Calculated properties

HSE06 run on ice XI (H2O) finished: total magnetic moment per atom = 0.00 Bohr magnetons per atom
r2SCAN+U run on Mn5O8V (space group P-1, triclinic) (remark: the magnetic order is undecided) finished: total magnetic moment per atom = 0.14 Bohr magnetons per atom
r2SCAN run on FO3TaZn (space group Amm2, orthorhombic) finished: total magnetic moment per atom = 0.00 Bohr magnetons per atom
r2SCAN run on B5Mn3W2 (space group Cmcm, orthorhombic) finished: total magnetic moment per atom = 0.77 Bohr magnetons per atom
r2SCAN+U run on MnZr2Cl6 (space group P3m1) finished: total magnetic moment per atom = 0.00 Bohr magnetons per atom
PBE run on LaCrO3 (space group Pnma) finished: total magnetic moment per atom = 0.00 Bohr magnetons per atom
r2SCAN run on calcite-type CO3Zn finished: total magnetic moment per atom = 0.00 Bohr magnetons per atom
PBE run on L12 Ni3Sn (space group Pm-3m) finished: total magnetic moment per atom = 0.00 Bohr magnetons per atom
r2SCAN run on NaTl3Se4 (space group P4/mcc) finished: total magnetic moment per atom = 0.00 Bohr magnetons per atom
r2SCAN run on Hf2Ni2Bi (space group P4/mbm) finished: total magnetic moment per atom = 0.00 Bohr magnetons per atom
PBE run on Ruddlesden–Popper O7Sr3Ti2 (space group I4/mmm, tetragonal) finished: total magnetic moment per atom = 0.00 Bohr magnetons per atom
r2SCAN run on B4CaCo2Fe2 (space group P-4, tetragonal) finished: total magnetic moment per atom = 0.00 Bohr magnetons per atom
r2SCAN+rVV10 run on Br3CsPd (space group P6_3/mmc, hexagonal) finished: total magnetic moment per atom = 0.00 Bohr magnetons per atom
r2SCAN run on BeCaLi2N2 (space group R-3m, rhombohedral) finished: total magnetic moment per atom = 0.00 Bohr magnetons per atom
PBE run on half-Heusler AuMgSn finished: total magnetic moment per atom = 0.00 Bohr magnetons per atom
r2SCAN run on CrN2Na2 (space group Ibam, orthorhombic) finished: total magnetic moment per atom = 0.00 Bohr magnetons per atom
r2SCAN run on LaPt2Sn2 (space group P4/nmm) finished: total magnetic moment per atom = 0.00 Bohr magnetons per atom
PBE run on CaMgO6Te2 (space group R3, rhombohedral) finished: total magnetic moment per atom = 0.00 Bohr magnetons per atom
r2SCAN+D4 run on F6HNS2 (space group P1, triclinic) finished: total magnetic moment per atom = 0.00 Bohr magnetons per atom
r2SCAN run on MnNa2Se4Si (space group I-4, tetragonal) finished: total magnetic moment per atom = 0.00 Bohr magnetons per atom
r2SCAN run on Be2Ta2Ti (space group P4/mbm, tetragonal) finished: total magnetic moment per atom = 0.00 Bohr magnetons per atom
PBE run on CuO2Pd (space group Pmmm, orthorhombic) finished: total magnetic moment per atom = 0.00 Bohr magnetons per atom
r2SCAN+D4 run on Zr3O4SeS (space group P4mm) finished: total magnetic moment per atom = 0.00 Bohr magnetons per atom
r2SCAN+D4 run on IrO(OH) (space group Pmn21) finished: total magnetic moment per atom = 0.00 Bohr magnetons per atom